{"compound": "Al3 Ir2", "space_group": "P-3m1", "system": "neutral V_Al defect (6-fold site), 45-atom cell, Al-rich", "method": "PET-OMat-S (machine-learned potential)", "E_form [eV]": 2.85}
{"compound": "Ba2 Ga3 Pt4 Sn1", "space_group": "P-4m2", "system": "neutral V_Pt defect (site 1 of 3), 30-atom cell, from the pure elements", "method": "r²SCAN", "E_form [eV]": 1.27}
{"compound": "B2 Ca1 H16 N4", "space_group": "C2/m", "system": "neutral B_N defect, 69-atom cell, from the pure elements", "method": "SCAN+rVV10", "remark": "doubtful: it includes the strain energy of another functional's geometry", "E_form [eV]": 0.20}
{"compound": "Cs2SnHgBr6", "space_group": "R-3", "system": "neutral Br interstitial, 30-atom cell, from the pure elements", "method": "LDA", "remark": "doubtful: it includes the strain energy of another functional's geometry", "E_form [eV]": -0.45}
{"compound": "In7AlP6As2", "space_group": "R3m", "system": "neutral Al-on-In antisite (site 7 of 7), 48-atom cell, from the pure elements", "method": "r2SCAN+rVV10", "remark": "doubtful: it includes the strain energy of another functional's geometry", "E_form [eV]": -0.63}
{"compound": "ZrTi4Fe5", "space_group": "P4/mmm", "system": "neutral Ti-on-Zr antisite, 40-atom cell, from the pure elements", "method": "r2SCAN+rVV10", "E_form [eV]": -0.64}
{"compound": "Ag2 Au5 Mg1", "space_group": "C2/m", "system": "neutral Ag_Mg defect, 32-atom cell, from the pure elements", "method": "LDA", "remark": "doubtful: it includes the strain energy of another functional's geometry", "E_form [eV]": 1.59}
{"compound": "Al1 N6 Sc2 Y3", "space_group": "C2/m", "system": "neutral V_Y defect (site 1 of 2), 36-atom cell, from the pure elements", "method": "GGA-PBEsol", "E_form [eV]": 7.99}
{"compound": "CaPt2AlGe", "space_group": "P4/nmm", "system": "neutral Ca-on-Al antisite, 30-atom cell, from the pure elements", "method": "PET-OMAD-S (machine-learned potential)", "E_form [eV]": 1.42}
{"compound": "Ag1 B1 Ge1 O4", "space_group": "I-4", "system": "neutral V_Ge defect, 28-atom cell, from the pure elements", "method": "r²SCAN", "E_form [eV]": 8.08}
{"compound": "Co1 Fe1 Mn1 V1", "space_group": "F-43m", "system": "neutral Vac_Co defect, 32-atom cell, from the pure elements", "method": "PET-OMat-S (machine-learned potential)", "E_form [eV]": 2.37}
{"compound": "Ni4 Si4 Ti3", "space_group": "C2/m", "system": "neutral Ti_Ni defect, 33-atom cell, from the pure elements", "method": "HSE", "remark": "doubtful: it includes the strain energy of another functional's geometry", "E_form [eV]": 2.13}
{"compound": "Sc3Ag4Ge2", "space_group": "P31m", "system": "neutral Ge vacancy, 27-atom cell, from the pure elements", "method": "GGA-PBEsol", "E_form [eV]": 2.50}
{"compound": "Mg3 Zr1", "space_group": "P4/mmm", "system": "neutral V_Zr defect, 48-atom cell, Zr-rich", "method": "HSE", "remark": "doubtful: it includes the strain energy of another functional's geometry", "E_form [eV]": 1.96}
{"compound": "LiAlSe2", "space_group": "I-42d", "system": "neutral Al vacancy, 32-atom cell, from the pure elements", "method": "LDA", "remark": "doubtful: it includes the strain energy of another functional's geometry", "E_form [eV]": 5.15}
{"compound": "Cd6HgTe7", "space_group": "P1", "system": "neutral Cd vacancy (site 1 of 6), 28-atom cell, from the pure elements", "method": "GGA-PBEsol", "E_form [eV]": 2.33}
{"compound": "S3 Se4 Sn4 Te1", "space_group": "R3m", "system": "neutral Seᵢ defect, 24-atom cell, from the pure elements", "method": "optB88-vdW", "remark": "doubtful: it includes the strain energy of another functional's geometry", "E_form [eV]": 0.78}
{"compound": "Ti3Ta3C4Si2", "space_group": "P-3m1", "system": "neutral Ta vacancy (6-fold site), 48-atom cell, from the pure elements", "method": "r2SCAN-L", "remark": "doubtful: it includes the strain energy of another functional's geometry", "E_form [eV]": 5.25}
{"compound": "K1 O3 Tc1", "space_group": "P2₁/m", "system": "neutral V_O defect (4-fold site), 30-atom cell, from the pure elements", "method": "r2SCAN+rVV10", "E_form [eV]": 3.19}
{"compound": "Au4Al3", "space_group": "I4/mmm", "system": "neutral H interstitial, 35-atom cell, from the pure elements", "method": "r2SCAN+SOC", "remark": "doubtful: it includes the strain energy of another functional's geometry", "E_form [eV]": 1.02}
{"compound": "Ag3 Sb1 Se3", "space_group": "R-3", "system": "neutral V_Sb defect, 28-atom cell, from the pure elements", "method": "GGA-PBEsol", "E_form [eV]": 1.51}
{"compound": "Cu1 Ni1 Y1", "space_group": "Pmma", "system": "neutral Y_Cu defect, 24-atom cell, from the pure elements", "method": "HSE", "remark": "doubtful: it includes the strain energy of another functional's geometry", "E_form [eV]": 1.80}
{"compound": "Ag1 Ga4 Ir3 La2", "space_group": "P-4m2", "system": "neutral V_Ir defect (5-fold site), 30-atom cell, from the pure elements", "method": "SevenNet-l3i5 (machine-learned potential)", "E_form [eV]": 1.07}
{"compound": "Rh1 Ta1 Zr2", "space_group": "P4/mmm", "system": "neutral Zr_Ta defect, 32-atom cell, from the pure elements", "method": "optB88-vdW", "remark": "doubtful: it includes the strain energy of another functional's geometry", "E_form [eV]": -0.02}